Simulation summary

Formula, Case, Functional, Remark, Result
"Ni–Se pair (neutral atoms, isolated)", "lowest electronic state found, the interaction energy over the bare nuclei's repulsion", scalar-relativistic r2SCAN, not checked against measurements, screening function at an interatomic distance of 0.25 Å 0.178; screening function at an interatomic distance of 0.3 Å 0.141; screening function at an interatomic distance of 0.35 Å 0.109; screening function at an interatomic distance of 0.4 Å 0.0850; screening function at an interatomic distance of 0.45 Å 0.0675; screening function at an interatomic distance of 0.5 Å 0.0548
an isolated pair of neutral Rb and In atoms, "lowest electronic state found, the interaction energy over the bare nuclei's repulsion", scalar-relativistic r2SCAN, not checked against measurements, screening function at an interatomic distance of 2.2 Å 0.000243; screening function at an interatomic distance of 2.4 Å 0.000118; screening function at an interatomic distance of 2.6 Å 4.2e-05; screening function at an interatomic distance of 2.8 Å -2.01e-06; screening function at an interatomic distance of 3 Å -3.55e-05
"Ar–Cu pair (neutral atoms, isolated)", "lowest electronic state found, the interaction energy over the bare nuclei's repulsion", scalar-relativistic r2SCAN, not checked against measurements, screening function at an interatomic distance of 1.8 Å 0.000400; screening function at an interatomic distance of 2 Å 0.000170; screening function at an interatomic distance of 2.2 Å 7.5e-05; screening function at an interatomic distance of 2.4 Å 3.52e-05; screening function at an interatomic distance of 2.6 Å 1.66e-05; screening function at an interatomic distance of 2.8 Å 6.38e-06
"Tl–Pb pair (neutral atoms, isolated)", "lowest electronic state found, the interaction energy over the bare nuclei's repulsion", scalar-relativistic r2SCAN, not checked against measurements, screening function at an interatomic distance of 0.45 Å 0.0401; screening function at an interatomic distance of 0.5 Å 0.0312; screening function at an interatomic distance of 0.6 Å 0.0201; screening function at an interatomic distance of 0.7 Å 0.0135; screening function at an interatomic distance of 0.8 Å 0.00920; screening function at an interatomic distance of 0.9 Å 0.00638
"In–Sb pair (neutral atoms, isolated)", "lowest electronic state found, the interaction energy over the bare nuclei's repulsion", scalar-relativistic r2SCAN, not checked against measurements, screening function at an interatomic distance of 1.4 Å 0.00189; screening function at an interatomic distance of 1.5 Å 0.00132; screening function at an interatomic distance of 1.6 Å 0.000913; screening function at an interatomic distance of 1.8 Å 0.000411; screening function at an interatomic distance of 2 Å 0.000149; screening function at an interatomic distance of 2.2 Å 1.04e-05
"Sn–Pt pair (neutral atoms, isolated)", "lowest electronic state found, the interaction energy over the bare nuclei's repulsion", scalar-relativistic r2SCAN, not checked against measurements, screening function at an interatomic distance of 0.9 Å 0.00789; screening function at an interatomic distance of 1 Å 0.00555
"B–Al pair (neutral atoms, isolated)", "lowest electronic state found, the interaction energy over the bare nuclei's repulsion", scalar-relativistic r2SCAN, not checked against measurements, screening function at an interatomic distance of 0.07 Å 0.637; screening function at an interatomic distance of 0.1 Å 0.542; screening function at an interatomic distance of 0.125 Å 0.476; screening function at an interatomic distance of 0.15 Å 0.421; screening function at an interatomic distance of 0.2 Å 0.340; screening function at an interatomic distance of 0.25 Å 0.285
an isolated pair of neutral Zn and Lu atoms, "lowest electronic state found, the interaction energy over the bare nuclei's repulsion", scalar-relativistic r2SCAN, not checked against measurements, screening function at an interatomic distance of 2.4 Å 1.47e-05; screening function at an interatomic distance of 2.6 Å -2.05e-05; screening function at an interatomic distance of 2.8 Å -3.69e-05
"P–Cs pair (neutral atoms, isolated)", "lowest electronic state found, the interaction energy over the bare nuclei's repulsion", scalar-relativistic r2SCAN, not checked against measurements, screening function at an interatomic distance of 1.2 Å 0.00780; screening function at an interatomic distance of 1.3 Å 0.00575; screening function at an interatomic distance of 1.4 Å 0.00415; screening function at an interatomic distance of 1.5 Å 0.00294; screening function at an interatomic distance of 1.6 Å 0.00205; screening function at an interatomic distance of 1.8 Å 0.000946
"Al–Ru pair (neutral atoms, isolated)", "lowest electronic state found, the interaction energy over the bare nuclei's repulsion", scalar-relativistic r2SCAN, not checked against measurements, screening function at an interatomic distance of 0.2 Å 0.253; screening function at an interatomic distance of 0.25 Å 0.194; screening function at an interatomic distance of 0.3 Å 0.152; screening function at an interatomic distance of 0.35 Å 0.123; screening function at an interatomic distance of 0.4 Å 0.101; screening function at an interatomic distance of 0.45 Å 0.0820
"N–Cu pair (neutral atoms, isolated)", "lowest electronic state found, the interaction energy over the bare nuclei's repulsion", scalar-relativistic r2SCAN, not checked against measurements, screening function at an interatomic distance of 0.4 Å 0.111; screening function at an interatomic distance of 0.45 Å 0.0877; screening function at an interatomic distance of 0.5 Å 0.0686; screening function at an interatomic distance of 0.6 Å 0.0428; screening function at an interatomic distance of 0.7 Å 0.0277; screening function at an interatomic distance of 0.8 Å 0.0184
"Ga–As pair (neutral atoms, isolated)", "lowest electronic state found, the interaction energy over the bare nuclei's repulsion", scalar-relativistic r2SCAN, not checked against measurements, screening function at an interatomic distance of 2 Å -0.000171; screening function at an interatomic distance of 2.2 Å -0.000288
"Ni–Re pair (neutral atoms, isolated)", "lowest electronic state found, the interaction energy over the bare nuclei's repulsion", scalar-relativistic r2SCAN, "not checked against measurements; lacks spin-orbit coupling, which matters here", screening function at an interatomic distance of 1.6 Å 0.000218; screening function at an interatomic distance of 1.8 Å -3.58e-05; screening function at an interatomic distance of 2 Å -0.000140
"K–Ru pair (neutral atoms, isolated)", "lowest electronic state found, the interaction energy over the bare nuclei's repulsion", scalar-relativistic r2SCAN, not checked against measurements, screening function at an interatomic distance of 2 Å 0.000127; screening function at an interatomic distance of 2.2 Å 7.91e-06; screening function at an interatomic distance of 2.4 Å -8.7e-05; screening function at an interatomic distance of 2.6 Å -0.000180
"Li–Ba pair (neutral atoms, isolated)", "lowest electronic state found, the interaction energy over the bare nuclei's repulsion", scalar-relativistic r2SCAN, not checked against measurements, screening function at an interatomic distance of 0.8 Å 0.0325; screening function at an interatomic distance of 0.9 Å 0.0248; screening function at an interatomic distance of 1 Å 0.0193; screening function at an interatomic distance of 1.1 Å 0.0151; screening function at an interatomic distance of 1.2 Å 0.0117; screening function at an interatomic distance of 1.3 Å 0.00898
an isolated pair of neutral Co and Tl atoms, "lowest electronic state found, the interaction energy over the bare nuclei's repulsion", scalar-relativistic r2SCAN, "not checked against measurements; r2SCAN's free Co atom has a configuration that isn't the lowest in CCSD(T); lacks spin-orbit coupling, which matters here", screening function at an interatomic distance of 1 Å 0.00580; screening function at an interatomic distance of 1.1 Å 0.00413; screening function at an interatomic distance of 1.2 Å 0.00293; screening function at an interatomic distance of 1.3 Å 0.00204; screening function at an interatomic distance of 1.4 Å 0.00141; screening function at an interatomic distance of 1.5 Å 0.000968